Simulation summary

a regular Si-Si bond near the interface of SiO2 on Si0.5Ge0.5(001) strained to Si (1.6 Å into the Si0.5Ge0.5 from interface 1, total charge 0, reaction: among the atoms of Si-Si + H2O, a step that breaks Si-Si and O-H and forms Si-O, Si-H and Si-O) was studied in RPBE (remark: one path at one site in one model; a more direct path may be much lower; not checked against measurements), where its ETS relative to neutral site + H2O(g) equals 2.68 eV.
A Zn atom (bonded to 4 O at 1.94 to 2.07 Å) in amorphous InGaZnO4 (defect-free, quenched sample 8) was studied in r²SCAN with semicore states (remark: such values missed their lab check; a learned potential made the glass), where its QCC C_Q for Zn-67 equals 26.1 MHz.
indium interstitial in amorphous SiO2 (mean over cells' lowest sites) was studied in r²SCAN (remark: not checked against measurements; a learned potential made the glass), where its (+3/+1) transition level above the valence band equals 0.10 eV and its (+1/0) donor level above the valence band equals 4.88 eV.
Cu dissolved in tantalum nitride (Ta2N) (P-31m, trigonal) (rich limits set by the pure elements or spontaneous vacancies, ignoring other compounds) was studied in RPBE on r²SCAN geometries (remark: not checked against measurements), where its Ta-rich equilibrium activation enthalpy of interstitial diffusion, with its most stable site as the zero of energy equals 3.81 eV and its N-rich equilibrium activation enthalpy of interstitial diffusion, with its most stable site as the zero of energy equals 4.99 eV.
an adlayer of atomic Cl on Al/Rh-terminated RhAl(110) (1.01 nm² cell) was studied in r²SCAN+rVV10//rev-vdW-DF2 (remark: not checked against measurements), where its average formation energy per adsorbed species at 1.0 per square nanometre, relative to Cl2 in the gas phase equals -2.38 eV, its average formation energy per adsorbed species at 3.0 per square nanometre, relative to Cl2 in the gas phase equals -2.41 eV, its average formation energy per adsorbed species at 4.0 per square nanometre, relative to Cl2 in the gas phase equals -2.45 eV, its average formation energy per adsorbed species at 5.9 per square nanometre, relative to Cl2 in the gas phase equals -2.28 eV, its average formation energy per adsorbed species at 6.9 per square nanometre, relative to Cl2 in the gas phase equals -2.20 eV and its average formation energy per adsorbed species at 7.9 per square nanometre, relative to Cl2 in the gas phase equals -2.15 eV.
Within r²SCAN, an O atom (bonded to 4 In at 2.19 to 2.25 Å) in amorphous oxide with a metal composition of In:Ga:Zn = 10:1:1 (defect-free, quenched sample 4) (remark: such values missed their lab check; a learned potential made the glass) is found to have a NQCC C_Q for ¹⁷O of -1.93 MHz and a quadrupolar asymmetry parameter ηQ of 0.68.
Within r²SCAN+rVV10, (In, Ta) co-doped anatase TiO2 (1 In_Ti + 1 Ta_Ti in 8 f.u.) (lowest arrangement found, stress-free, space group P-42m) (remark: not checked against measurements; its symmetry isn't settled) is found to have an effective CN of In atoms of 5.8, a max. In displacement from ideal site of 0.00 Å, a mean Ta–X distance (X = bonded atom) of 1.960 Å, a shortest nearest-neighbour bond length at Ta sites of 1.922 Å, an effective CN of Ta atoms of 5.7 and a max. Ta displacement from ideal site of 0.00 Å.
Within HSE06 on r²SCAN geometries, a Ga atom (neighbours O at 1.85, 1.87 and 1.90 Å; nearest metal Ga at 2.90 Å; 1.52 Å from the defect) with the most spin in its sphere at an O vacancy (charge +1; the missing O was bonded to 1 In and 2 Ga; nearest metals Ga at 1.5 Å, Ga at 1.9 Å, In at 2.4 Å, Ga at 3.5 Å and Ga at 3.5 Å) in amorphous indium-gallium oxide (1:2 In:Ga) (remark: a learned potential made the glass; this form is never the stable one in HSE06) is found to have a local s spin magnetization inside the PAW sphere of 0.073 electrons, a p-orbital spin population in the atom's PAW sphere of 0.085 electrons and a net spin of d character in the atom's projector augmented-wave sphere of 0.013 electrons.
Within B2GP-PLYP-D3(BJ)//ωB97X-D3(BJ), dissociative ionization of gas-phase SnOCl by electron impact to give SnO⁺ + Cl + 2e⁻ (remark: not checked against measurements) is found to have an Eth (thermochemical, 0 K) of 11.41 eV.
An In atom (bonded to 5 O; to 6 O without the defect; 3.86 Å from the defect) at an O vacancy (charge 0; the missing O was bonded to 3 In and 1 Ga; nearest metals Ga at 1.6 Å, In at 1.8 Å, In at 2.4 Å, In at 2.7 Å and In at 3.4 Å) in amorphous oxide with a metal composition of In:Ga:Zn = 3:1:1 was studied in LAK on r²SCAN geometries (remark: such values missed their lab check, which had only other elements; a learned potential made the glass), where its quadrupole coupling constant C_Q of ¹¹⁵In equals 255 MHz.
fcc Cu Σ7 (321)[-111] symmetrical tilt boundary containing Mg (one solute atom per 0.96 nm²) was studied in PBEsol (remark: only its sign in r2SCAN was checked against measurements), where its Δ(2γ_int) per solute atom in the Rice-Wang model, solute at its most stable site on either fracture surface (negative = embrittling) equals -0.27 eV.
Within rev-vdW-DF2//r²SCAN+rVV10, the reaction HfCl4 → HfCl3* + Cl* (dissociative adsorption) on HfO2 (amorphous, bare surface) (1.19 nm² cell) (remark: not checked against measurements; includes a rearrangement of the surface; one patch of a glass that a learned potential made) is found to have an E(pre-reaction complex) − E(surface) − E(gas-phase reactant) of -2.38 eV.
Within HSE06, wurtzite GaN doped with 16.7% Gd on the cation sites (stress-free, one quasi-random Ga40Gd8N48 cell, single domain) (remark: not checked against measurements) is found to have a piezoelectric constant e33 of 1.19 C/m2, a piezoelectric constant e31 of -0.53 C/m2, a piezoelectric constant e15 of -0.32 C/m2 and an e31,f of -0.98 C/m2.
the post-reaction complex of the ligand exchange HfF4 + Al(C2H5)3 → Hf(C2H5)F3 + Al(C2H5)2F in the gas phase (singlet) was studied in ωB97M-V//ωB97X-D3(BJ) (remark: not checked against measurements), where its enthalpy minus the summed enthalpies of the isolated reactants, all at 298 K equals -144.2 kJ mol⁻¹.
An O atom (bonded to 2 In and 1 Zn; to 3 In and 1 Zn without the defect; 3.18 Å from the defect) at an O vacancy holding two H (charge 0; as two H on metals; the missing O was bonded to 4 Zn; nearest metals Zn at 1.9 Å, Zn at 2.0 Å, Zn at 2.1 Å, Zn at 2.1 Å and Zn at 3.7 Å) in amorphous oxide with a metal composition of In:Ga:Zn = 1:1:4 was studied in r²SCAN (remark: such values missed their lab check; a learned potential made the glass; includes a lasting rearrangement of the glass), where its NQCC C_Q for ¹⁷O equals 5.26 MHz and its quadrupolar asymmetry parameter ηQ equals 0.36.
Ca on Zr's site in monoclinic ZrO2 (P21/c) (net spin 1 μB at charge -1 and 0 μB at charge -2) was studied in HISS (remark: one charge is never the lowest (negative U); such values missed their lab check), where its vertical emission energy for radiative electron capture at charge state -1 equals 3.18 eV.
Within transition-state theory with Eckart tunneling on CCSD(T)//ωB97X-D3(BJ), the gas-phase reaction TaBr5 + HI → TaBr4I + HBr (remark: the same calculation in ωB97M-V missed its lab check on rates; its basis overbinds saddles with such heavy atoms, so the barrier is probably too low) is found to have a log10(k∞/cm³ molecule⁻¹ s⁻¹) at 100 °C of -15.9, a log10(k∞/cm³ molecule⁻¹ s⁻¹) at 200 °C of -15.3, a log10(k∞/cm³ molecule⁻¹ s⁻¹) at 300 °C of -15.0 and a log10(k∞/cm³ molecule⁻¹ s⁻¹) at 400 °C of -14.7.
Within r²SCAN+rVV10//rev-vdW-DF2, AlH3(N(CH3)3) surface species on Al/Ni-terminated NiAl(110) (remark: the same calculation in rev-vdW-DF2 missed its lab check on binding energies) is found to have a harmonic free energy of adsorption at 10 Pa and 200 °C of -1.04 eV, a harmonic free energy of adsorption at 10 Pa and 300 °C of -0.78 eV and a harmonic free energy of adsorption at 10 Pa and 400 °C of -0.52 eV.
Within B3LYP-D4/C-PCM, the first transition state in the aqueous cleavage of the Si-Si bond of Si(OH)3-SiH3 (a cluster model of silicon) by HF2⁻ (no further explicit waters, etchant at 1 mol/L, associative path; at this point: Si-F forms) is found to have a Si–Si_LG distance (LG: leaving group) of 2.334 Å, an imaginary frequency magnitude of 94 1/cm, a length of the forming Si–F bond of 2.117 Å and an entering group–reaction centre–leaving group angle of 78 deg.
the reaction CHCHCCH* + O* → CHCCHC* + OH* on Ru(10-15) was studied in harmonic transition-state theory on RPBE//rev-vdW-DF2, where its log10 of the forward rate coefficient in s⁻¹ per surface site at 200 °C, for unit coverages of the reactants equals 0.0, its log10 of the forward rate coefficient in s⁻¹ per surface site at 300 °C, for unit coverages of the reactants equals 2.3, its log10 of the forward rate coefficient in s⁻¹ per surface site at 400 °C, for unit coverages of the reactants equals 3.9 and its log10(k_rev/s⁻¹) at 300 °C, per site at unit coverages equals 3.2.
Within PBEsol, substitutional Fe in fcc Co is found to have an on-site magnetic moment of the solute of 2.5 μB and a difference in total spin moment between the defective and perfect supercells, M(defect) − M(perfect) of 0.8 μB.
the Os adatom defect in free-standing monolayer MoTe2 (2H phase) was studied in HSE06 (remark: the same atoms are lower as another defect; such sites, shapes and spins missed their lab check), where its height of the Os atom above the outermost atomic plane (q = 0) equals 1.07 Å, its Bader charge on Os (q = 0) equals -0.32 e, its total spin moment, charge state -1 equals 1 μB, its shortest Os–Te interatomic distance at charge -1 equals 2.46 Å, its height of the Os atom above the outermost atomic plane (q = -1) equals 1.07 Å and its Bader charge on Os (q = -1) equals -0.45 e.
Within LC-ωPBE-D3(BJ)/SMD//B3LYP-D4 with no outer waters, the aqueous conversion of [Cu(C6H5O)(H2O)5]⁺ (octahedral, doublet, ligand bound by 1 phenolic O) to [Cu(C6H5O)(H2O)4]⁺ (square pyramidal, doublet, ligand bound by 1 phenolic O) (balanced by liquid water; ligand, in any protonation state: phenolate) (remark: not checked against measurements) is found to have a Gibbs energy change under standard-state conditions at 25 °C of -5.1 kJ mol⁻¹.
Within r²SCAN+rVV10, XeF2 adsorbed on β-Si3N4(0001) with 6.0 F and 6.0 NH per nm² (coverage 0.67 per nm², intact) (remark: not checked against measurements; at best metastable, as a reacted form is lower in r2SCAN+rVV10) is found to have an adsorption energy E_ads (negative = exothermic) of -0.46 eV.